DFT results

[DD-r2SCAN] diamond (carbon), B–S complex (B_C–S_C), in its lowest form at each charge: relaxation volume (charge -1, Fermi level at the valence band top) = 10.2 Å³, relaxation volume (charge -1, Fermi level at the conduction band bottom) = 9.4 Å³, slope of the formation energy with tensile biaxial strain in the (001) plane (charge -1, Fermi level at the valence band top, minimum over orientations) = -840 meV/%, slope of the formation energy with tensile biaxial strain in the (001) plane (charge -1, Fermi level at the valence band top, maximum over orientations) = -383 meV/%, slope of the formation energy with tensile strain under uniaxial stress along [110] (charge -1, Fermi level at the valence band top, minimum over orientations) = -671 meV/%, slope of the formation energy with tensile strain under uniaxial stress along [110] (charge -1, Fermi level at the valence band top, maximum over orientations) = -160 meV/%
[r²SCAN] ordered Hf0.5Zr0.5O2 (Pc), Ga–W complex (Ga_Hf–W_Hf), an ordered alloy, in its lowest form at each charge (remark: not checked against measurements): relaxation volume (charge -1, Fermi level at the valence band top) = -2.9 Å³, relaxation volume (charge -1, Fermi level at the conduction band bottom) = -5.0 Å³
[r²SCAN] zircon (ZrSiO4), interstitial In (In_i), in the lowest form on its migration path (remark: not checked against measurements): relaxation volume (charge +1, Fermi level at the valence band top) = 19.0 Å³, relaxation volume (charge +1, Fermi level at the conduction band bottom) = 23.4 Å³
[r²SCAN] HfO2 (hafnium(IV) oxide) (Pca2_1), La–Y complex (La_Hf–Y_Hf), in its lowest form at each charge (remark: the pair may not be bound; not checked against measurements): relaxation volume (charge -2, Fermi level at the valence band top) = 22.7 Å³, relaxation volume (charge -2, Fermi level at the conduction band bottom) = 19.2 Å³, slope of the formation energy with tensile biaxial strain in the (001) plane (charge -2, Fermi level at the valence band top) = -413 meV/%, slope of the formation energy with tensile strain under uniaxial stress along [100] (charge -2, Fermi level at the valence band top) = -79 meV/%
[DD-r2SCAN] wurtzite GaN (P63mc), B on Ga's site next to Mg on Ga's site, in its lowest form at each charge (remark: not checked against measurements): relaxation volume (charge 0) = -3.4 Å³, slope of the formation energy with tensile biaxial strain in the (001) plane (charge 0) = -2 meV/%, slope of the formation energy with tensile strain under uniaxial stress along [100] (charge 0, minimum over orientations) = -26 meV/%, slope of the formation energy with tensile strain under uniaxial stress along [100] (charge 0, maximum over orientations) = 38 meV/%
[DD-r2SCAN] c-elemental silicon, In–Cr complex (In_Si–Cr_i), in its lowest form at each charge: relaxation volume (charge +1, Fermi level at the valence band top) = 18.1 Å³, relaxation volume (charge +1, Fermi level at the conduction band bottom) = 15.4 Å³, slope of the formation energy with tensile biaxial strain in the (001) plane (charge +1, Fermi level at the valence band top, minimum over orientations) = -163 meV/%, slope of the formation energy with tensile biaxial strain in the (001) plane (charge +1, Fermi level at the valence band top, maximum over orientations) = -100 meV/%, slope of the formation energy with tensile strain under uniaxial stress along [110] (charge +1, Fermi level at the valence band top, minimum over orientations) = -94 meV/%, slope of the formation energy with tensile strain under uniaxial stress along [110] (charge +1, Fermi level at the valence band top, maximum over orientations) = -17 meV/%
[DD-r2SCAN] BN (boron nitride) (F-43m), C–C complex (C_B–C_B), in its lowest form at each charge (remark: the pair may not be bound; not checked against measurements): relaxation volume (charge +2, Fermi level at the valence band top) = -2.1 Å³, relaxation volume (charge +2, Fermi level at the conduction band bottom) = -0.9 Å³, slope of the formation energy with tensile biaxial strain in the (001) plane (charge +2, Fermi level at the valence band top, minimum over orientations) = 79 meV/%, slope of the formation energy with tensile biaxial strain in the (001) plane (charge +2, Fermi level at the valence band top, maximum over orientations) = 92 meV/%, slope of the formation energy with tensile strain under uniaxial stress along [110] (charge +2, Fermi level at the valence band top, minimum over orientations) = 40 meV/%, slope of the formation energy with tensile strain under uniaxial stress along [110] (charge +2, Fermi level at the valence band top, maximum over orientations) = 51 meV/%
[HSE] cubic yttrium sesquioxide, Ge–vacancy complex (Ge_Y–v_O), in its lowest form at each charge (remark: not checked against measurements): relaxation volume (charge +1, Fermi level at the valence band top) = -6.1 Å³, relaxation volume (charge +1, Fermi level at the conduction band bottom) = -1.5 Å³, slope of the formation energy with tensile biaxial strain in the (001) plane (charge +1, Fermi level at the valence band top, minimum over orientations) = 13 meV/%, slope of the formation energy with tensile biaxial strain in the (001) plane (charge +1, Fermi level at the valence band top, maximum over orientations) = 82 meV/%, slope of the formation energy with tensile strain under uniaxial stress along [110] (charge +1, Fermi level at the valence band top, minimum over orientations) = -16 meV/%, slope of the formation energy with tensile strain under uniaxial stress along [110] (charge +1, Fermi level at the valence band top, maximum over orientations) = 56 meV/%
[r²SCAN] 4H-SiC (P63mc), As on Si's site next to interstitial N, in its lowest form at each charge (remark: not checked against measurements): relaxation volume (charge 0) = 12.3 Å³, slope of the formation energy with tensile biaxial strain in the (001) plane (charge 0) = -434 meV/%, slope of the formation energy with tensile strain under uniaxial stress along [100] (charge 0, minimum over orientations) = -247 meV/%, slope of the formation energy with tensile strain under uniaxial stress along [100] (charge 0, maximum over orientations) = -57 meV/%
[r²SCAN] alpha-Al2O3 (R-3c), Ca on Al's site next to N on O's site, in its lowest form at each charge (remark: not checked against measurements): relaxation volume (charge -1, Fermi level at the valence band top) = 14.9 Å³, relaxation volume (charge -1, Fermi level at the conduction band bottom) = 7.0 Å³
[r²SCAN] bixbyite diindium trioxide (Ia-3), N–Si complex (N_O–Si_In), in its lowest form at each charge (remark: not checked against measurements): relaxation volume (charge +4, Fermi level at the valence band top) = 10.5 Å³, relaxation volume (charge +4, Fermi level at the conduction band bottom) = 32.1 Å³, slope of the formation energy with tensile biaxial strain in the (001) plane (charge +4, Fermi level at the valence band top, minimum over orientations) = -228 meV/%, slope of the formation energy with tensile biaxial strain in the (001) plane (charge +4, Fermi level at the valence band top, maximum over orientations) = 27 meV/%, slope of the formation energy with tensile strain under uniaxial stress along [110] (charge +4, Fermi level at the valence band top, minimum over orientations) = -97 meV/%, slope of the formation energy with tensile strain under uniaxial stress along [110] (charge +4, Fermi level at the valence band top, maximum over orientations) = 12 meV/%
[r²SCAN] CuAu-I ordered In0.5Ga0.5As (P-4m2), S–H complex (S_As–H_i), an ordered alloy, in its lowest form at each charge (remark: the pair may not be bound; not checked against measurements): relaxation volume (charge +2, Fermi level at the valence band top) = 15.1 Å³, relaxation volume (charge +2, Fermi level at the conduction band bottom) = 45.8 Å³, slope of the formation energy with tensile biaxial strain in the (001) plane (charge +2, Fermi level at the valence band top) = -143 meV/%, slope of the formation energy with tensile strain under uniaxial stress along [100] of the tetragonal cell (charge +2, Fermi level at the valence band top, minimum over orientations) = -95 meV/%, slope of the formation energy with tensile strain under uniaxial stress along [100] of the tetragonal cell (charge +2, Fermi level at the valence band top, maximum over orientations) = -46 meV/%
[r²SCAN] β-gallium sesquioxide, Be–Zn complex (Be_Ga–Zn_Ga), in its lowest form at each charge (remark: the pair may not be bound; not checked against measurements): relaxation volume (charge -2, Fermi level at the valence band top) = -2.3 Å³, relaxation volume (charge -2, Fermi level at the conduction band bottom) = -16.8 Å³, slope of the formation energy with tensile biaxial strain in the (001) plane (charge -2, Fermi level at the valence band top) = 23 meV/%, slope of the formation energy with tensile strain under uniaxial stress along [100] (charge -2, Fermi level at the valence band top) = -12 meV/%
[r²SCAN] rutile tin(IV) oxide (P4_2/mnm), Cr at the Sn position (Cr_Sn), in its lowest form at each charge (remark: not checked against measurements): relaxation volume (charge 0) = -8.0 Å³
[r²SCAN] Ru2Al3 (I4/mmm), sulfur trapped by the ruthenium vacancy, S next to 4 Ru and 5 Al, one Al atom moved from its own site to a site of Ru (remark: rough, from a coarse k-mesh): relaxation volume = 3.2 Å³
[r²SCAN] RhAl (rhodium aluminide) (Pm-3m), iodine trapped by the rhodium vacancy, I next to 8 Al and 6 Rh (remark: rough, from a coarse k-mesh): relaxation volume = 16.7 Å³